Simulation summary

crystal & space group & method & remark & formation energy from the elements [eV per atom] \\
\hline
FO4RuSr & C2/m, #12 & DFT (LDA) & - & -2.0 \\
Zr2SSe2Te & P3m1 & rVV10 & - & -1.3 \\
AgInSeSnTe3 & P1, #1 & rMS-RPBEl & doubtful: it includes the strain energy of another functional's geometry & -0.2 \\
Mo2Si & I4/mcm, #140 & vdW-DF3-opt1 & - & -0.3 \\
Pt2Cu3Al3 & P-62m & SCAN+rVV10 & doubtful: it includes the strain energy of another functional's geometry & -0.7 \\
HgMg2SeTe3Zn & Cm, #8 & DFT (PBEsol) & - & -0.6 \\
Ga2O4Zn & Imma, #74 & DFT (LDA) & doubtful: it includes the strain energy of another functional's geometry & -2.1 \\
NbRuIr & P63/mmc & vdW-DF-cx & - & -0.4 \\
AlGa5InSb7 & R3m, #160 & r2SCAN+D3(BJ) & doubtful: it includes the strain energy of another functional's geometry & -0.2 \\
CaYPt4Zn2 & P-6m2 & DFT (PBEsol) & - & -0.8 \\
Al2PtRu2Ti & Cmmm, #65 & DFT (PBEsol) & - & -0.9 \\
AlAsSZn & R3m, #160 & DFT (LDA) & doubtful: it includes the strain energy of another functional's geometry & -0.7 \\
MgPbSnTe3 & Imm2, #44 & hybrid DFT (HSE06) & doubtful: it includes the strain energy of another functional's geometry & -0.5 \\
Li3Lu2Pb3Pt3Sc & Imm2, #44 & DFT (r2SCAN) & - & -0.8 \\
Al2N5PSi2Sr2 & P1, #1 & MACE-MPA-0+D3(BJ) (machine-learned potential) & - & -1.2 \\
BaCaN12 & Pm, #6 & PET-OMat-S (machine-learned potential) & - & -0.2 \\
Ir3Nb & P6_3/mmc, #194 & DFT (LDA) & doubtful: it includes the strain energy of another functional's geometry & -0.6 \\
O8Sc3Y & Cm, #8 & r2SCAN+D3(BJ) & - & -3.2 \\
BaSr4 & R-3m, #166 & PET-OMAD-S (machine-learned potential) & - & 0.0 \\
AlIn2N4Sc & R-3m, #166 & PET-OMat-S (machine-learned potential) & - & -0.6 \\
As2Au2Ca & I4/mmm, #139 & DFT (PBEsol) & - & -0.4 \\
Mo2Ta2V & R-3m, #166 & hybrid DFT (HSE06) & - & -0.1 \\
CsH2PdRb & R3m, #160 & N12 & - & -0.1 \\
In3NPSb & P3m1, #156 & WC & doubtful: it includes the strain energy of another functional's geometry & 0.2 \\
AlGaNb6 & Pm-3, #200 & DFT (LDA) & doubtful: it includes the strain energy of another functional's geometry & -0.2 \\
SbTe & I4/mmm & r2SCAN-L & - & 0.0 \\
AlNO4 & P2_1, #4 & SCAN & doubtful: it includes the strain energy of another functional's geometry & -1.1 \\
NbRuTaW & P4mm, #99 & hybrid DFT (HSE06) & - & -0.4 \\
Pb3Si & Pmma, #51 & hybrid DFT (HSE06) & - & 0.4 \\
GeO4Si & Pnc2, #30 & RPA@r2SCAN & - & -2.3 \\
MgY2HfO6 & R-3 & DFT (r2SCAN) & - & -3.6 \\
La2Mg & P4/mmm, #123 & hybrid DFT (HSE06) & - & -0.1 \\